Computed values

DFT (r2SCAN) predicts that a Zn atom (bonded to 4 O; 2.53 Å from the defect) at an O vacancy holding two H (charge +2; as one H on metal and a hydroxyl; the missing O was bonded to 4 Zn; nearest metals Zn at 1.9 Å, Zn at 2.0 Å, Zn at 2.2 Å, Zn at 2.4 Å and Zn at 2.7 Å) in amorphous InZnO_x (In/Zn = 1/5) (remark: such values missed their lab check; a learned potential made the glass) has a ⁶⁷Zn NQCC (C_Q) of 14.1 MHz and an EFG tensor asymmetry of 0.77.
r2SCAN with semicore states gives a Zn atom (bonded to 4 O at 1.90 to 2.01 Å) in amorphous phase of In-Ga-Zn-O with 2:1:3 cation stoichiometry (non-defective cell, melt-quench realization 4) (remark: such values missed their lab check; a learned potential made the glass) a ⁶⁷Zn NQCC (C_Q) of 20.0 MHz.
r2SCAN with semicore states gives a Zn atom (bonded to 4 O at 1.90 to 2.08 Å) in amorphous GaZnO_x (Ga/Zn = 1/5) (non-defective cell, melt-quench realization 4) (remark: such values missed their lab check; a learned potential made the glass) a ⁶⁷Zn NQCC (C_Q) of 24.1 MHz.
HSE06 on r2SCAN geometries predicts that a Zn atom (bonded to 4 O; 2.59 Å from the defect) at an O vacancy with one H 4.1 Å away (charge -1; as H on metal; the missing O was bonded to 1 In and 3 Zn; the metals nearest to the vacant site are In at 1.4 Å, Zn at 1.8 Å, Zn at 2.1 Å, Zn at 2.7 Å and Zn at 3.3 Å) in amorphous InZnO_x (In/Zn = 1/3) (remark: such values missed their lab check; a learned potential made the glass; it may ionize in a larger cell; metals trap two of the electrons, and in HSE06 such forms are almost never as stable as charge +1; the sign means little, as η is near 1) has a ⁶⁷Zn NQCC (C_Q) of -23.8 MHz.